Computed values

[r²SCAN] tetragonal Ce4PuO10 (I4/mmm): saturation magnetization = 0.23 T
[r²SCAN] tetragonal Fe5Al4Si (P4/mmm): saturation magnetization = 0.26 T, DOS spin polarization at EF = -22 %
[r²SCAN] monoclinic NiAs2O (C2/m): saturation magnetization = 0.17 T, DOS spin polarization at EF = 73 %
[r2SCAN+U] monoclinic Rb2Cu3CrF12 (C2/m): saturation magnetization = 0.044 T, DOS spin polarization at EF = 58 %